DFT results

ordered Ti0.5Zr0.5O2 (P2_1, no. 4) / LDA / cell volume per atom: 10.3 Å³ per atom
BiInCuZr (P4/nmm, no. 129), (100) surface, 6.3 Å thick film / MACE-MPA-0 (machine-learned potential) / surface energy: 0.73 J/m2
AlBi2TiO6 (R-3, no. 148) / r2SCAN / ΔEf: -2.19 eV per atom
LaSi2NbO8 (I-4m2, no. 119), (100) surface, 3.4 Å thick film / PBEsol / valence band maximum below the vacuum level: 6.75 eV
Cd3F2Br4 (I4/mmm) / PET-MAD-S 1.6 (machine-learned potential) (remark: without LO-TO splitting) / highest-frequency Γ mode without LO–TO splitting: 509 cm⁻¹
eulytite (Bi4Si3O12), Si_Bi (q = 0), 38-atom supercell / PBEsol / net magnetic moment of the simulation cell (spin only): 0.999 μB / highest spin magnetic moment among all atomic sites: 0.324 μB
ordered Cd0.5Zn0.5S0.75Se0.25 (P3m1, no. 156) / PBE0@PBE / theoretical maximum bandgap in the neighbourhood of the Fermi energy: 2.428 eV / theoretical gap between the highest occupied and lowest unoccupied levels: 2.428 eV
ordered In0.5Ga0.5Se (P6_3mc, no. 186), 2D sheet, 3 monolayers / LDA (remark: doubtful) / electron affinity: 5.02 eV
vacancy-ordered double perovskite HfCs2I6, V_Hf (q = 0), 36-atom supercell / B3LYP / theoretical gap between the highest occupied and lowest unoccupied levels: 1.755 eV
ordered Zr0.5Ti0.5Si (Pmn2_1, no. 31), (001) biaxial strain ε∥ = -3%, ordered-cell indexing / PBE / DOS within ~0.4 eV of EF: 0.364 states/eV per atom
Cu6Pt (C2/m, no. 12), (100) surface, 12.9 Å thick film / PBE / ⟨dNN⟩: 2.537 angstrom / vertical distance between the film's topmost and bottommost nuclei: 12.13 angstrom / minimum distance between any two atoms: 2.490 angstrom
ordered Na0.5Li0.5MnS2 (Pmm2, no. 25), As_S (site 1 of 4), As doping level: 6.25% / PBE (remark: not the ground state; doubtful) / DOS within ~0.4 eV of EF: 0.332 states/eV per atom / DOS spin polarization near EF: 33.82 %
α-Ta2C, (10-10) surface, 8.0 Å thick film / optB86b-vdW / work function Φ: 3.99 eV
NiPdGeSi (Pmn2_1, no. 31), (100) surface, 10.3 Å thick film / PBE / work function Φ: 4.57 eV
ordered Hf0.5Zr0.5As2 (Pmn2_1, no. 31), (100) surface, 3.7 Å thick film / PBEsol / theoretical band gap Eg: 0.00 eV
LuLaO3 (P3m1, no. 156) / PBE+D3 (remark: doubtful: it includes the strain energy of another functional's geometry) / ΔEf: -3.41 eV per atom